DFT results

r2SCAN gives the (11-1) surface plane of BiLaO4 (#15) (remark: may be polar) an E_surf of 0.97 J/m2.
r²SCAN+rVV10 gives the (310) surface plane of Mo3NZn2 (#213) an E_surf of 2.63 J/m2.
vdW-DF3-opt2 gives the (010) surface of Y3C (Immm) an E_surf of 0.96 J/m2.
r2SCAN gives the (131) surface plane of Sn2Y (#63) an E_surf of 0.88 J/m2.
r2SCAN gives the (013) surface plane of MoTiV2 (#71) an E_surf of 2.38 J/m2.
r2SCAN predicts that the (10-10) surface plane of SSe3Ti3 (#176) has an E_surf of 0.81 J/m2.
r²SCAN+rVV10 predicts that the (111) surface of Zr3Cd3O (Fd-3m) has an E_surf of 1.44 J/m2.
r²SCAN+rVV10 gives the (310) surface plane of AuCs4 (#65) an E_surf of 0.12 J/m2.
r²SCAN+rVV10 gives the (001) surface of RaY2O2 (I4/mmm) an E_surf of 0.58 J/m2.
r2SCAN predicts that the (101) surface plane of BaO5SiSr2 (#140) (remark: may be polar) has an E_surf of 1.36 J/m2.
r²SCAN+rVV10 predicts that the (001) surface plane of Ag2CuGeSe4 (#121) has an E_surf of 0.58 J/m2.
r2SCAN gives the (10-1) surface of Zr2S3 (C2/m) an E_surf of 0.55 J/m2.
r2SCAN predicts that the (103) surface plane of NbNiO6Sr2 (#87) has an E_surf of 1.15 J/m2.
r2SCAN gives the (100) surface plane of Ni2TiO4 (nickel orthotitanate) (#227) (remark: may be polar) an E_surf of 2.07 J/m2.
r²SCAN+rVV10 predicts that the (111) surface plane of Cs2HfSe3 (#63) has an E_surf of 0.34 J/m2.
r2SCAN gives the (010) surface of SnIrSe (P21/c) an E_surf of 1.18 J/m2.